Calculated properties

Within AFQMC on cohesion (against r2SCAN), Ca2NF in No. 166 is found to have an AFQMC correction to the cohesive energy of -0.22 eV per atom.
Mn2Ti3Sn(PO4)6 in No. 146 was studied in DFT-HSE06, where its ΔH_f equals -2.50 eV per atom.
Within DFT-r2SCAN, the (100) surface of FeSbTe in P21/c is found to have a surface energy γ of 0.46 J m⁻².
Within DFT-r2SCAN, Hf2MoIn(210) in No. 225 is found to have a workfunction of 3.98 eV.